Computed values

## Si0.5Ge0.5(100)-(2×1), with one H on each dimer atom, then modified (H replaced by F: 1.6 per nm²), recoil ejection of SiF from the surface, kick along the outward normal to the group SiF as a whole, which has 1 Si-Si and 2 Si-Ge bonds to the surface and whose Si lies 1.55 Å below the highest atom, 1.22 nm² cell at 0 K, one trajectory after a recoil of 7.872 eV
r²SCAN molecular dynamics results
rise of the SiF (at 10.3 fs): 0.57 Å
rise of the SiF (at 19.3 fs): 1.01 Å
rise of the SiF (at 32.8 fs): 1.54 Å
rise of the SiF (at 47.8 fs): 2.04 Å
rise of the SiF (at 64.3 fs): 2.52 Å
rise of the SiF (at 83.8 fs): 3.01 Å